Simulation summary

a single B adatom on Cu(110)
functional: r²SCAN+rVV10
remark: this method missed its lab check on barriers; the adatom is metastable, as it's lower once it enters or rearranges the surface
minimum activation energy for surface diffusion by hopping: 0.223 eV
adatom migration barrier for hopping in the second most favorable direction: 1.605 eV

single Ni adatom on 1.5% biaxially tensile-strained Ti(0001)
functional: PBEsol
remark: not checked against measurements; the adatom is metastable, as it's lower once it enters or rearranges the surface
minimum activation energy for surface diffusion by hopping: 0.185 eV

a single Ag adatom on W(110) under 3% of biaxial tension
functional: PBEsol
remark: not checked against measurements
minimum activation energy for surface diffusion by hopping: 0.233 eV

N adatom on Mo(211)
functional: RPBE
remark: the same calculation in r2SCAN+rVV10 missed its lab check on barriers
minimum activation energy for surface diffusion by hopping: 0.677 eV
adatom migration barrier for hopping in the second most favorable direction: 1.034 eV

isolated Au adatom on strained Rh(111) (in-plane ε_xx = ε_yy = −3%)
functional: RPBE
remark: not checked against measurements
minimum activation energy for surface diffusion by hopping: 0.097 eV

a single Mn adatom on Al(100)
functional: PBEsol
remark: the same calculation in r2SCAN+rVV10 missed its lab check on barriers
minimum activation energy for surface diffusion by hopping: 1.064 eV
activation energy for adatom exchange with a surface atom: 0.101 eV